Calculated properties

* rhombohedral Mg$_{2}$Se$_{2}$Te$_{5}$Zn$_{5}$ in R3m: r2SCAN meta-GGA electron effective mass m* 0.18 m_e
* triclinic Ag$_{2}$CaSSe$_{3}$Sn in P1: HSE06 hybrid DFT computed energy band gap 0.90 eV